DFT results

Task: estimate the HSE result for neutral V_{In} (4-fold site) in ordered Mg0.5Cd0.5In2O4 [R3m, no. 160] (28 atoms per supercell) (remark: doubtful).
Answer: calculated widest gap near the Fermi level 1.417 eV

Task: estimate the HSE result for a neutral F vacancy (site 3 of 5) in Li3VOF5 [P1] (30-atom cell) (remark: doubtful).
Answer: calculated widest gap near the Fermi level 1.902 eV